At the LDA level, TaNb3O10 (Cm) (remark: doubtful: the cell and its end members may not have kept one structure) shows an energy of mixing ΔE_mix (reference states: Ta₂O₅ and Nb₂O₅, both in space group Cmmm) of -0.429 meV atom⁻¹. According to r2SCAN, TaNbO5 (C2/m) has an energy of mixing ΔE_mix (reference states: Ta₂O₅ and Nb₂O₅, both in space group Cmmm) of -0.155 meV atom⁻¹.